Calculated properties

According to DFT-HSE06, BaHfBi₂ (space group R3̄m) has a volume of 34.1 Å³/atom.
According to HLE17, RaPdCl₆ (space group R3̄m) (remark: doubtful) has a mean electron mass of 0.67 m_e.
At the DFT-PBEsol level, Ti₄C (space group I4₁/amd) shows a lowest optical phonon at the zone centre (negative if imaginary) of 84.95 cm⁻¹.
At the PBEsol+D3(BJ) level, SiSbH (space group P3m1) (remark: doubtful: it relaxed to a cell whose proportions differ from the given one's by over 8%) shows a hole mass (harmonic mean over directions) of 1.278 m_e.
At the MACE-MPA-0 (machine-learned potential) level, SrH4O2BrCl (space group Cm) (remark: doubtful: it relaxed to a cell whose proportions differ from the given one's by over 8%) shows an energy of formation of -1.63 eV/atom.
At the DFT-r2SCAN level, B₂Al₄N₅As (space group P3m1) shows a calculated band gap of 0.00 eV.
At the DFT-HSE06 level, GaTaSe₄ (space group P2/c) (lattice fixed to that of InTaSe₄) shows a calculated band gap of 0.84 eV.
According to mTASK, α-cristobalite SiO₂ (space group P4₁2₁2) (+1% (001) biaxial strain) has a calculated band gap of 9.30 eV. Experimentally, unstrained SiO2 (phase not stated) has a band gap of 9.0 eV (indirect).
According to RPA@r2SCAN, Li₂AgF₃ (space group Immm) has an energy of formation of -2.35 eV/atom.
At the DFT-r2SCAN level, Ca2OPo (space group P4/nmm) shows a static permittivity of 14.0.
At the DFT-r2SCAN level, HfGa7 (space group Fm-3m) shows an energy of formation of -0.07 eV/atom.
At the DFT-HSE06 level, CaScCu₂Pb₂ (space group P3̄m1) shows a density of states within about 0.2 eV of the Fermi level of 0.345 states/eV per atom.